the reaction AlH3(N(CH3)3)* → AlH3* + N(CH3)3* on Ru(0001) precovered with 3.1 Me-amd per nm² (1.59 nm² cell, Me-amd: N,N'-dimethylacetamidinate) was studied in harmonic transition-state theory on RPBE//rev-vdW-DF2 (remark: the barrier may be too high, as the path starts above the reactants' lowest state; may be too fast, as any rise to the separated fragments isn't counted), where its log10 of the reaction probability per collision from the gas (300 °C, if the layer doesn't block it) equals -15.4.

Within harmonic transition-state theory on rev-vdW-DF2, adsorbed CH$_{3}$CH$_{2}$I → adsorbed C$_{2}$H$_{5}$ + adsorbed I on Rh(111) bearing 2.5 Me-amd ligands per nm² (1.57 nm² cell, Me-amd: N,N'-dimethylacetamidinate) (remark: this method missed its lab check on clean surfaces' barriers; any barrier to entering the layer is left out) is found to have a log10 of the reaction probability per collision from the gas (300 °C, if the layer doesn't block it) of 0.0.